formula, symmetry, case, functional, photodiode f_3dB [GHz], quantum efficiency η at λ = 450 nm [%], bandwidth-efficiency product [GHz], photodiode saturation current density [A/cm²]
lead titanium oxide Pb2TiO6, P4_2/mnm, "wavelength: 450, thickness: 1000, diameter: 30, bias: 2, gap: HSE06, bands: semilocal", "a photodiode's simulation (drift-diffusion, with HSE06's gap and AMSET on r2SCAN+U's bands)", 3.12, 3, 0.10, 1880.8